crystal; case; method; remark; result
amorphous InZnO_x (In/Zn = 2/1); "Zn atom (bonded to 5 O; 3.20 Å from the defect) at interstitial H (charge -1; as a hydroxyl; nearest metals In at 2.5 Å, Zn at 2.5 Å, In at 2.6 Å, In at 2.7 Å and In at 3.0 Å)"; HSE06 on r²SCAN geometries; "such values missed their lab check; a learned potential made the glass; it may ionize in a larger cell; metals trap two of the electrons, and in HSE06 such forms are almost never as stable as charge +1"; ⁶⁷Zn C_Q -21.7 MHz
amorphous In-Ga-Zn oxide (In:Ga:Zn = 2:1:3); "Zn atom (bonded to 4 O; 3.93 Å from the defect) at an O vacancy holding two H (charge +2; as one H on metal and a hydroxyl; the missing O was bonded to 4 In; nearest metals In at 2.2 Å, In at 2.2 Å, In at 2.5 Å, Zn at 3.0 Å and In at 3.1 Å)"; r2SCAN; "such values missed their lab check; a learned potential made the glass; includes a lasting rearrangement of the glass"; "⁶⁷Zn C_Q -12.4 MHz; asymmetry parameter of the nuclear quadrupole interaction 0.77"
amorphous GaZnO_x (Ga/Zn = 1/2); "Zn atom (bonded to 4 O; 3.65 Å from the defect) at interstitial H (charge -1; as a hydroxyl; nearest metals Zn at 2.4 Å, Zn at 2.4 Å, Zn at 2.7 Å, Zn at 2.9 Å and Ga at 3.3 Å)"; HSE06 on r²SCAN geometries; "such values missed their lab check; a learned potential made the glass; metals trap two of the electrons, and in HSE06 such forms are almost never as stable as charge +1; includes a lasting rearrangement of the glass"; ⁶⁷Zn C_Q -8.8 MHz
amorphous In-Zn oxide (In:Zn = 1:5); Zn atom (bonded to 4 O at 1.92 to 2.00 Å) (the highest in coupling of 3 such), defect-free, quenched sample 6; HSE06 on r²SCAN geometries; "such values missed their lab check; a learned potential made the glass"; ⁶⁷Zn C_Q -8.0 MHz
amorphous indium gallium zinc oxide with an atomic ratio of In:Ga:Zn = 1:3:6; "Zn atom (bonded to 4 O; 2.49 Å from the defect) at interstitial H (charge -1; as a hydroxyl; nearest metals Zn at 2.5 Å, Zn at 2.6 Å, In at 2.7 Å, In at 2.8 Å and In at 3.1 Å)"; r2SCAN; "such values missed their lab check; a learned potential made the glass; metals trap two of the electrons, and in HSE06 such forms are almost never as stable as charge +1"; "⁶⁷Zn C_Q 28.4 MHz; asymmetry parameter of the nuclear quadrupole interaction 0.31"
amorphous InZnO_x (In/Zn = 1/2); "Zn atom (bonded to 4 O; 2.81 Å from the defect) at interstitial H (charge -1; as H on metal; nearest metals Zn at 1.6 Å, Zn at 1.7 Å, In at 2.8 Å, Zn at 2.8 Å and Zn at 3.3 Å)"; LAK on r²SCAN geometries; "such values missed their lab check; a learned potential made the glass; usually not the lowest form at this charge"; ⁶⁷Zn C_Q -20.1 MHz
amorphous GaZnO_x (Ga/Zn = 1/1); Zn atom (bonded to 4 O at 1.88 to 2.01 Å), defect-free, quenched sample 3; r2SCAN; "such values missed their lab check; a learned potential made the glass"; "⁶⁷Zn C_Q -17.9 MHz; asymmetry parameter of the nuclear quadrupole interaction 0.68"
amorphous Ga-Zn oxide (Ga:Zn = 1:5); Zn atom (bonded to 5 O at 1.99 to 2.14 Å), defect-free, quenched sample 5; r2SCAN; "such values missed their lab check; a learned potential made the glass"; "⁶⁷Zn C_Q 19.0 MHz; asymmetry parameter of the nuclear quadrupole interaction 0.21"
low-density non-crystalline InGaZnO4 (mass density 5.53 g/cm³); "Zn atom (bonded to 4 O; 3.30 Å from the defect) at an O vacancy holding two H (charge 0; as two H on metals; the missing O was bonded to 3 In and 1 Ga; nearest metals Ga at 1.9 Å, In at 2.3 Å, In at 2.4 Å, In at 2.8 Å and Zn at 3.3 Å)"; r2SCAN; "such values missed their lab check; a learned potential made the glass; includes a lasting rearrangement of the glass"; "⁶⁷Zn C_Q -20.9 MHz; asymmetry parameter of the nuclear quadrupole interaction 0.51"
amorphous GaZnO_x (Ga/Zn = 2/1); "Zn atom (bonded to 4 O; 2.50 Å from the defect) at interstitial H (charge -1; as a hydroxyl; nearest metals Ga at 2.5 Å, Zn at 2.5 Å, Zn at 2.5 Å, Ga at 3.0 Å and Ga at 3.0 Å)"; r2SCAN; "such values missed their lab check; a learned potential made the glass; metals trap two of the electrons; includes a lasting rearrangement of the glass"; "⁶⁷Zn C_Q -21.4 MHz; asymmetry parameter of the nuclear quadrupole interaction 0.85"
amorphous indium gallium zinc oxide with an atomic ratio of In:Ga:Zn = 3:1:2; "Zn atom (bonded to 4 O; 2.73 Å from the defect) at an O vacancy with one H 2.8 Å away (charge -1; as H on metal; the missing O was bonded to 1 In, 1 Ga and 2 Zn; the metals nearest to the vacant site are Ga at 1.5 Å, In at 1.8 Å, Zn at 2.7 Å, Zn at 2.9 Å and Zn at 3.0 Å)"; LAK on r²SCAN geometries; "such values missed their lab check; a learned potential made the glass; it may ionize in a larger cell; metals trap two of the electrons, and in HSE06 such forms are almost never as stable as charge +1"; ⁶⁷Zn C_Q 46.8 MHz
amorphous In-Zn oxide (In:Zn = 1:3); "Zn atom (neighbours O at 1.80, 1.86 and 2.05 Å; nearest metal Zn at 3.01 Å; 2.32 Å from the defect) at an O vacancy (charge +2; the missing O was bonded to 1 In and 3 Zn; nearest metals Zn at 2.3 Å, Zn at 2.3 Å, Zn at 2.5 Å, In at 2.5 Å and Zn at 3.1 Å)"; HSE06 on r²SCAN geometries; "such values missed their lab check; a learned potential made the glass; includes a lasting rearrangement of the glass; the sign means little, as η is near 1"; "⁶⁷Zn C_Q -51.0 MHz; asymmetry parameter of the nuclear quadrupole interaction 0.99"
amorphous indium gallium zinc oxide with an atomic ratio of In:Ga:Zn = 1:4:1; "Zn atom (with a share of the trapped electrons; neighbours O at 1.98, 2.00 and 2.12 Å; nearest metal Ga at 2.47 Å; 1.71 Å from the defect) at an O vacancy (charge 0; the missing O was bonded to 1 In, 2 Ga and 1 Zn; nearest metals Ga at 1.5 Å, Zn at 1.7 Å, Ga at 2.3 Å, In at 2.3 Å and Ga at 3.5 Å)"; r2SCAN; "such values missed their lab check; a learned potential made the glass"; "⁶⁷Zn C_Q 14.3 MHz; asymmetry parameter of the nuclear quadrupole interaction 0.81"
amorphous indium gallium zinc oxide with an atomic ratio of In:Ga:Zn = 5:1:3; "Zn atom (bonded to 4 O; to 5 O without the defect; 2.60 Å from the defect) at interstitial H (charge +1; as a hydroxyl; nearest metals In at 2.5 Å, In at 2.6 Å, Zn at 2.6 Å, In at 2.7 Å and Zn at 2.7 Å)"; LAK on r²SCAN geometries; "such values missed their lab check; a learned potential made the glass"; ⁶⁷Zn C_Q 12.8 MHz
amorphous InZnO_x (In/Zn = 5/1); Zn atom (bonded to 4 O at 1.94 to 2.05 Å), defect-free, quenched sample 6; HSE06 on r²SCAN geometries; "such values missed their lab check; a learned potential made the glass"; ⁶⁷Zn C_Q -21.6 MHz
amorphous indium gallium zinc oxide with an atomic ratio of In:Ga:Zn = 2:1:2; Zn atom (bonded to 4 O at 1.91 to 2.02 Å) (the 2nd highest in coupling of 3 such), defect-free, quenched sample 6; HSE06 on r²SCAN geometries; "such values missed their lab check; a learned potential made the glass"; ⁶⁷Zn C_Q 15.9 MHz